Calculated properties

With DFT (r2SCAN), we obtain for MgCd4Te5 [I-4] a magnetic moment of 0.00 μB/atom.